crystal  case  method  remark  quadrupole coupling C_Q of ¹⁷O [MHz]
amorphous InGaZnO4 with a low mass density of 5.24 g cm⁻³  O atom (bonded to 2 Ga and 2 Zn at 1.87 to 2.27 Å), pristine, quenched model 6  HSE06 on r2SCAN geometries  such values missed their lab check; a learned potential made the glass  4.67